Computed values

tetragonal Nb<sub>4</sub>ZnSi [No. 124], neutral Zn antisite on the Si site, 24-atom cell, μ<sub>i</sub> = μ<sub>i</sub>(pure element) by r2SCAN+D3(BJ) => defect formation energy 1.95 eV
tetragonal HfRh<sub>4</sub>Ga<sub>3</sub> [No. 123], Si atom occupying a Ga lattice site (site 2 of 3), 1 in every 12 substituted by r²SCAN => a-axis length 4.173 Å, unit cell dimension c 6.602 Å, average distance from the dopant site to its 14 nearest neighbors 2.844 Å, relative variation of the volume per atom -0.241 %